Computed values

hexagonal Ba2Ca3Al3Ge4 (space group P-62m)
functional: r²SCAN
hyperbolic bandwidth: 0.17 eV
average interband contribution to Im(ε) in the 800–2500 nm range: 6.7

tetragonal MgIn5Ga4 (space group P4/mmm)
functional: r²SCAN
remark: elastically unstable
second-order elastic constant C11: 38.3 GPa
second-order elastic constant C12: 56.8 GPa
second-order elastic constant C13: 43.7 GPa
second-order elastic constant C33: 53.1 GPa
second-order elastic constant C44: 1.0 GPa
second-order elastic constant C66: 16.1 GPa

orthorhombic RbTb2Ag3Te5 (space group Cmcm)
functional: r²SCAN+rVV10
conduction-band effective mass along a: 0.23 m_0
effective mass of electrons along the crystallographic c axis: 1.2 m_0
electron effective mass m_e* along the b direction: 1.4 m_0

NiRuZnAl (space group Pmmm)
functional: r²SCAN
color coordinate L*: 78
a* value: -1
CIELAB yellow-blue coordinate b*: 2
CIELAB chroma C*: 2